Simulation summary

Formula	Space group	Theory	Reuss bulk modulus at 300 K by a learned potential [GPa]
SrCoGe3	I4mm	a learned potential, Reuss's bound at 300 K, on a structure that the potential relaxed and DFT didn't	80.3
Co3(AsO4)2	P21/c	a learned potential, Reuss's bound at 300 K, on a structure that the potential relaxed and DFT didn't	123.9
YCo2Si2	I4/mmm	a learned potential, Reuss's bound at 300 K, on a structure that the potential relaxed and DFT didn't	146.2